DFT results

crystal  space group  functional  remark  mean electron mass [electron masses]
MgCd3Zn2O6  P3m1  r2SCAN+rVV10  -  0.15
Cd4MgSe4Te  Imm2  r2SCAN+rVV10  -  0.12
AgGeNO  Pmc21  DFT (r2SCAN)  -  0.40
Pb5S3Se2  R-3m  optB88-vdW  doubtful  0.15
Ga4SnSb2Se  I-42m  DFT (r2SCAN)  doubtful: the gap is so narrow that the bands may be inverted  0.02
CdIn2SiO6  R3  r2SCAN+D3(BJ)  -  0.23
In2Ga3P5  R3m  hybrid DFT (HSE06)  -  0.14
KGaS3  Cmc21  BEEF-vdW  -  0.49
CsVOBr3Cl  P1  mBEEF  doubtful  5.05
Sc3InGa2N6  P3m1  DFT-PBEsol  -  0.32
LaPO3  R3m  DFT (r2SCAN)  doubtful  2.73
LiSrP  P4/nmm  DFT (LDA)  doubtful  0.17
Be5CdTe6  P31m  DFT-PBEsol  doubtful  0.70
La3O4Cl  P4/mmm  SG4  -  0.60
Cs2K2AgAuSb2  P-1  DFT-PBEsol  -  0.33
Ba4ClF7  Pm  mBEEF  -  0.56
Cd3ZnS2Te2  P3m1  LAK  -  0.16
MgGeS2  P63mc  DFT (LDA)  -  0.37
CaGa2SiP3N  Cm  DFT (r2SCAN)  -  0.19
MgCdHgTe3  P3m1  PBEsol+D3  -  0.05
Mo2SSeTe2  R3m  r2SCAN+rVV10+SOC  -  0.83
MnMg3Se4  P-42m  N12  -  2.63
PbMn2I6  C2/m  r2SCAN+rVV10  -  1.30
MgZn2S2Se  I-4m2  mBJ  -  0.27
BeZnSn2As4  I-42m  LMBJ  -  0.15
MgCaSe2  R3m  DFT-PBEsol  -  0.23
Li2CdCl2Br2  Cmmm  hybrid DFT (HSE06)  -  0.34
Ga3AlBP5  Imm2  DFT (r2SCAN)  -  0.39
SbFeO3  Pm  HSEsol  not the ground state; doubtful  2.06
KAgF2  P63/mmc  DFT (r2SCAN)  -  0.58
Cd2Si2P3As  C2  vdW-DF3-opt2  -  0.33
Zn4CdS5  I-4m2  DFT (r2SCAN)  -  0.19